Simulation summary

Q: What does the study of doping limits (r2SCAN, against HSE06's band edges) give for Ag2S2O7 (space group P-1)?
A: The n-type doping limit below the conduction-band bottom is 2.20 eV.

Q: What does r2SCAN with the RPA's correction give for a neutral carbon vacancy (Vac_C) in C3Hf2V2 (space group C2/m, No. 12)?
A: The energy of a vacancy of C with the RPA's correction is 2.16 eV.

Task: estimate the r²SCAN result for the (10-10) facet of HfPd6Ta (space group P63/mmc, No. 194).
Answer: surface energy 1.91 J/m²

Q: What does PBEsol give for Pt15RuSi8 (space group F-43m, No. 216)?
A: The formation energy is -0.75 eV per atom.

Q: What does r2SCAN+rVV10 give for Ag7Ba8F8NaTe8 (space group I-4m2, No. 119)?
A: The formation energy is -2.25 eV per atom.

Q: What does r²SCAN give for Ir6La2O19Th2 (space group C2, No. 5) (remark: the magnetic order is undecided)?
A: The net magnetic moment is 0.21 μB per atom.

Task: estimate the r2SCAN+rVV10 result for Ag2GeHgSe4 (space group I-42m, No. 121).
Answer: volume 26.1 Å³ per atom

Q: What does r2SCAN+rVV10 give for GeO5SrZr (space group C2/c, No. 15)?
A: The elongation of the equilibrium shape is 1.05, the flatness of the equilibrium shape is 1.55, the share of the equilibrium shape on its main form of face is 31 %, the mean surface energy of the equilibrium shape is 1.28 J/m², the formation energy of a 5 nm particle is -2.887 eV per atom and the sphericity of the equilibrium shape is 0.91.

Q: What does r²SCAN give for the (112) facet of AlHf4Re3 (space group Pmmm, No. 47)?
A: The work function is 4.53 eV.

Q: What does r2SCAN+rVV10 give for C4Ti3W (space group R-3m, No. 166)?
A: The bulk modulus is 297 GPa.

Q: What does G₀W₀@r2SCAN give for strontium orthosilicate (space group Pnma, No. 62)?
A: The theoretical excess of the least direct gap over the band gap by G0W0, before the exciton is 0.08 eV.

Q: What does band alignment in G0W0 (on r2SCAN's bands) give for the (110) facet of Ga2MgN4Si (space group I-42m, No. 121) (remark: from the mean of two faces 0.9 eV apart)?
A: The ionisation energy by G0W0 at the most stable face is 7.27 eV and the electron affinity by G0W0 is 2.61 eV.